Simulation summary

When VCr5Ir6 (space group Immm) is calculated with r2SCAN, the net spin moment is 0.00 μ_B/atom.